{"compound": "wurtzite gallium mononitride", "system": "V_N-Be_Ga associate, charge +1, spin 1/2, about C3v symmetry, nucleus: N with 1 Be at 1.71 Å and 3 Ga at 1.94 to 1.97 Å, 3.3 Å from the atom with the most spin, mean of 3 alike", "method": "HSE06", "remark": "this charge is never the stable one", "isotropic ¹⁴N hyperfine coupling a [MHz]": 1.47, "axial ¹⁴N hyperfine coupling b (A∥ = a + 2b) [MHz]": 0.35, "quadrupole coupling eQVzz/h of ¹⁴N [MHz]": -0.83, "field-gradient asymmetry η": 0.70, "net spin on the atom (in its Voronoi cell) [electrons]": 0.007, "net s spin on the atom (in its PAW sphere) [electrons]": 0.001}
{"compound": "2H-aluminium nitride", "system": "Zr_Al-Si_Al associate, charge 0, spin 1, about C1 symmetry, nucleus: N with 1 Si at 1.71 Å, 2 Al at 1.86 to 1.92 Å and 1 Zr at 2.18 Å, 2.18 Å from the atom with the most spin", "method": "HSE06", "isotropic ¹⁴N hyperfine coupling a [MHz]": 1.83, "axial ¹⁴N hyperfine coupling b (A∥ = a + 2b) [MHz]": 1.02, "net spin on the atom (in its Voronoi cell) [electrons]": 0.094, "net s spin on the atom (in its PAW sphere) [electrons]": 0.001, "net p spin on the atom (in its PAW sphere) [electrons]": 0.012}